Calculated properties

r2SCAN+rVV10 predicts that pyridine adsorbed on bare θ-TaN(0001), ending in Ta (coverage 1.12 per nm², intact) (remark: the surface is metastable, as it has a lower form) has a shortest bond from adsorbate C to surface Ta of 2.37 Å, a shortest bond from adsorbate N to surface Ta of 2.12 Å, a largest change in C-C bond length on adsorption of 0.158 Å and a largest change in C-N bond length on adsorption of 0.153 Å.